First-principles data

Q: What does DFT (PBEsol) give for a (0001) slab of rhombohedral Ba8IrSr6 (R-3) (14.1-Å-thick slab)?
A: The theoretical band-gap energy is 0.00 eV.